Simulation summary

## triclinic Al4B2N2AsP3 (P1, No. 1)
PBEsol results
remark: doubtful: the gap is so narrow that the bands may be inverted
orientationally averaged effective hole mass (harmonic average): 0.379 m_0

## ReSeTe (P-1)
rVV10 results
orientationally averaged effective hole mass (harmonic average): 0.585 m_0
polycrystalline shear modulus in the Voigt-Reuss-Hill approximation: 26.90 GPa
polycrystalline Young's modulus (Hill): 67.90 GPa
Poisson's ratio (Hill): 0.262

## monoclinic HfSSe (C2/m, No. 12), 2D slab, 3 ML
r2SCAN+D3(BJ) results
orientationally averaged effective hole mass (harmonic average): 0.213 m_0

## monoclinic ordered CsI0.5Br1.5 (Cm, No. 8)
WC results
remark: doubtful
orientationally averaged effective hole mass (harmonic average): 1.812 m_0

## tetragonal ScSiGeTaO8 (I-4m2, No. 119)
vdW-DF2 results
orientationally averaged effective hole mass (harmonic average): 2.977 m_0
alloy formation enthalpy from the I-4m2 parent compounds ScSi2TaO8 and ScGe2TaO8: 11.34 meV atom⁻¹

## triclinic Pb3MgTeS2Se (P1, No. 1)
r²SCAN results
orientationally averaged effective hole mass (harmonic average): 0.238 m_0

## Li2PdBr6 (P-31m)
r2SCAN+D3(BJ) results
orientationally averaged effective hole mass (harmonic average): 2.087 m_0

## orthorhombic ordered Ba0.75Ca0.25Te0.25Se0.75 (Amm2, No. 38)
PBEsol results
orientationally averaged effective hole mass (harmonic average): 0.432 m_0
alloy formation enthalpy from the Cmmm parent compounds Ba3CaSe4 and Ba3CaTe4: 7.231 meV atom⁻¹

## orthorhombic SnKH (Ama2, No. 40)
PBEsol results
orientationally averaged effective hole mass (harmonic average): 0.421 m_0
polycrystalline shear modulus in the Voigt-Reuss-Hill approximation: 9.25 GPa
polycrystalline Young's modulus (Hill): 23.25 GPa
Poisson's ratio (Hill): 0.257
polycrystalline P-wave velocity: 2.927 km/s

## trigonal ordered Ga0.25Al0.75As0.5Sb0.5 (P3m1, No. 156)
LAK results
orientationally averaged effective hole mass (harmonic average): 0.222 m_0

## cubic MnCs2Br6 (Fm-3m, No. 225)
HSE06 results
remark: doubtful
orientationally averaged effective hole mass (harmonic average): 1.567 m_0

## rhombohedral TlLi2AsI6 (R-3, No. 148)
LDA results
orientationally averaged effective hole mass (harmonic average): 0.730 m_0

## trigonal MgSr2S3 (P-3m1, No. 164)
r2SCAN+D3(BJ) results
orientationally averaged effective hole mass (harmonic average): 0.550 m_0

## orthorhombic ordered YSc0.5In0.5N2 (Pmm2, No. 25)
vdW-DF3-opt2 results
orientationally averaged effective hole mass (harmonic average): 0.369 m_0

## monoclinic CuAg2FrS2 (C2/m, No. 12)
PBEsol results
orientationally averaged effective hole mass (harmonic average): 0.604 m_0

## HgGaTeI (P3m1), sheet, 2 layers
rVV10 results
orientationally averaged effective hole mass (harmonic average): 2.144 m_0

## tetragonal CdRb2Cl2Br2 (I4/mmm, No. 139)
PBEsol results
remark: doubtful
orientationally averaged effective hole mass (harmonic average): 1.802 m_0

## monoclinic ZnMg2N2 (C2/m, No. 12)
PBEsol results
remark: doubtful
orientationally averaged effective hole mass (harmonic average): 0.377 m_0

## K2NaH3Cl6 (C2/m)
r²SCAN results
remark: doubtful
orientationally averaged effective hole mass (harmonic average): 1.551 m_0

## orthorhombic Bi3Sb5O4S8 (Imm2, No. 44)
EV93 results
remark: doubtful: the gap is so narrow that the bands may be inverted
orientationally averaged effective hole mass (harmonic average): 0.103 m_0

## orthorhombic MoYN3 (Pmc2_1, No. 26)
r2SCAN+D3(BJ) results
orientationally averaged effective hole mass (harmonic average): 1.100 m_0

## rhombohedral Bi2S2Se (R-3m, No. 166)
LDA results
orientationally averaged effective hole mass (harmonic average): 0.232 m_0

## triclinic C3NH5Br (P-1, No. 2), 2D slab, 2 ML
HSE06+D3 results
remark: doubtful
orientationally averaged effective hole mass (harmonic average): 6.134 m_0

## Lu4SO7 (Cm)
PBEsol results
remark: doubtful
orientationally averaged effective hole mass (harmonic average): 2.356 m_0